We ran scalar-relativistic MP2 on an isolated pair of neutral Si and Xe atoms (lowest electronic state found, classical scattering by the repulsive part of the potential, by centre-of-mass energy) (remark: not checked against measurements) and found that its momentum-transfer cross section (at 100 eV) is 4.65 Å², its momentum-transfer cross section (at 300 eV) is 2.62 Å² and its momentum-transfer cross section (at 1000 eV) is 1.30 Å².
When an isolated neutral Na–Pt atom pair (energy: CM frame, scattering: classical, potential: repulsive part, state: lowest found) is calculated with scalar-relativistic PBE0 (remark: not checked against measurements), the momentum-transfer cross section (at 100 eV) is 3.64 Å², the momentum-transfer cross section (at 300 eV) is 2.22 Å², the momentum-transfer cross section (at 1000 eV) is 1.15 Å² and the momentum-transfer cross section (at 3000 eV) is 0.575 Å².
When an isolated pair of neutral Na and Xe atoms (lowest electronic state found, classical scattering by the repulsive part of the potential, by centre-of-mass energy) is calculated with scalar-relativistic MP2 (remark: not checked against measurements; the basis may hold a barely bound electron too tightly), the momentum-transfer cross section (at 3000 eV) is 0.526 Å².
We ran scalar-relativistic CCSD(T) on an isolated neutral Al–Cd atom pair (energy: CM frame, scattering: classical, potential: repulsive part, state: lowest found) (remark: not checked against measurements) and found that its momentum-transfer cross section (at 100 eV) is 3.73 Å², its momentum-transfer cross section (at 300 eV) is 2.29 Å², its momentum-transfer cross section (at 1000 eV) is 1.14 Å² and its momentum-transfer cross section (at 3000 eV) is 0.543 Å².